- Σ5 (210)[001] symmetric tilt grain boundary in fcc Cu, loaded normal to the GB at 0 K, lateral dimensions fixed, 30-site bicrystal, minimum width 3.6 Å, GB spacing 12 Å, 520 eV cutoff, strain relative to the clean bicrystal length, tension positive: PBEsol normal stress (at 0% strain) 0.3 GPa, normal stress (at 3% strain) 5.4 GPa, normal stress (at 6% strain) 9.8 GPa, normal stress (at 9% strain) 13.4 GPa, normal stress (at 12% strain) 16.2 GPa, normal stress (at 15% strain) 18.5 GPa
- initially clean InP(110) after adsorption of 2.7 F atoms per nm², removal of one surface atom as In(g), in-plane supercell area: 1.47 nm2: rev-vdW-DF2//r2SCAN+rVV10 (remark: not checked against measurements; a rebuilt layer, which a real surface needn't reach; an upper bound) removal energy (at the easiest site found, with any ligands taken from the surface) 4.07 eV
- SiO2 glass with six Si atoms per OH group (represented by Si36O75H6), one H2 molecule: PBE0-D3(BJ) on r2SCAN+rVV10 geometries (remark: not checked against measurements; the glass is a bond-switching model) barrier to permeation (highest point of the easiest path through the glass, relative to the free gas, median over 5 cells) 0.29 eV, barrier to diffusion (highest point of the easiest path through the glass, relative to the lowest site, median over 5 cells) 0.45 eV
- methylated amorphous SiO2 (a model of SiOCH), with 2.8 Si-CH3 and 1.4 OH per nm², reaction [CH2O3S]H* + RuO4 → [CH2O3S]ORuO2(OH)* at a full inhibitor layer of methanesulfonic acid (bound by MeSO3H + OH* → CH3SO3* + H2O; 0.7 per nm²), 1.45 nm² cell: HSE06-D3(BJ)//r2SCAN+rVV10 (remark: not checked against measurements; one patch of a glass that a learned potential made; the slab may have a lower form) reaction energy (from the separated reactants to the adsorbed products) -1.65 eV
- a shorted capacitor of polar (Pca21) Hf0.5Zr0.5O2 (001) between W(110) electrodes, 8 cation planes thick, ordered alloy, bcc W strained to fit the film, abrupt single-domain model, polarization counted from cubic fluorite, with Nb in place of all the outermost cations and 1/2 O added for each outermost cation at its top interface, polarized away from the top interface, planes counted from the interface that the polarization points away from: r2SCAN+rVV10 (remark: not checked against measurements) out-of-plane polar cation-anion offset in cation plane 1 0.05 Å, out-of-plane polar cation-anion offset in cation plane 2 0.29 Å, out-of-plane polar cation-anion offset in cation plane 3 0.30 Å, out-of-plane polar cation-anion offset in cation plane 4 0.31 Å, out-of-plane polar cation-anion offset in cation plane 5 0.31 Å, out-of-plane polar cation-anion offset in cation plane 6 0.31 Å
- polar orthorhombic (Pca21) ZrO2 with Y on 6.25% of the cation sites and compensating vacancies on 1.56% of the O sites, uniform switching with polar-spacer interchange, (111) film, ε_biax = -2%, one quasirandom Zr30Y2O63 cell: LDA (remark: not checked against measurements) switching barrier 28.2 meV per formula unit, energy of the reversed state relative to the start, with the dopants left in place 21.0 meV per formula unit, spontaneous polarization (half the charge switched along c) 53.0 μC/cm²
- amorphous InGaZnO4 (cooled at 270 K/ps), H atom (of a hydroxyl; nearest O at 1.022 and 1.55 Å; its O has Ga at 1.87 Å (which has 4 O), In at 2.14 Å (6 O)) at interstitial H (charge +1; as a hydroxyl; nearest metals Ga at 2.3 Å, Zn at 2.5 Å, Zn at 2.7 Å, In at 2.8 Å and In at 3.5 Å): HSE06 on r2SCAN geometries (remark: such values missed their lab check, which had only other elements; a learned potential made the glass; includes a lasting rearrangement of the glass) quadrupole coupling C_Q of ²H 0.148 MHz, field-gradient asymmetry η 0.13
- Cr–Zr pair (neutral atoms, isolated), lowest-energy electronic solution found, vs. two non-interacting atoms: scalar-relativistic r2SCAN (remark: not checked against measurements; r2SCAN's free Zr atom has a configuration that isn't the lowest in CCSD(T)) interaction energy (1.5 Å apart) 5.027 eV, interaction energy (1.6 Å apart) 1.868 eV, interaction energy (1.8 Å apart) -0.518 eV, interaction energy (2 Å apart) -1.081 eV
- CFCO on the (0001) surface of ruthenium: optB88-vdW//rev-vdW-DF2 (remark: the same calculation in rev-vdW-DF2 missed its lab check) formation energy (against H2O(g), CH4(g), HF(g) and H2(g)) 3.11 eV
- Si0.5Ge0.5(100)-(2×1) with one Cl per dimer atom, after substituting F for 6.5 Cl per nm², in-plane supercell area: 1.23 nm2: RPBE//r2SCAN+rVV10 (remark: a rebuilt layer, which a real surface needn't reach; one random arrangement of the alloy; r2SCAN+rVV10 missed its lab check on level shifts) shift of the vacuum level from the unmodified surface (against the potential deep in the slab) -0.52 eV
- S at the Σ3 (111)[1-10] symmetric tilt grain boundary in bcc Mo, one solute atom per 0.69 nm²: r2SCAN (remark: not checked against measurements) free-surface segregation energy from a substitutional site in bulk Mo (negative if bound) (solute at its most stable site on either fracture surface) -4.32 eV
- one Au atom on free-standing single-layer trigonal-prismatic (1H) MoS2 with one top-face S vacancy, at 6% biaxial tensile strain: rev-vdW-DF2 on r2SCAN+rVV10 geometries (remark: not checked against measurements; from below, a trap on the path costs more to leave; the highest hop lies on one face, not in the crossing; assumes that the spin changes freely; leaving the opening costs more) barrier to pass through the sheet from where it lands (from above) 2.73 eV, barrier to pass through the sheet from where it lands (from below) 0.61 eV